Simulation summary

compound, space group, theory, Pd–neighbour distance averaged over the 10 closest atoms [Å], Ag–neighbour distance averaged over the 10 closest atoms [Å]
Ca2AgPdZn, C2/c, r²SCAN, 2.962, 2.973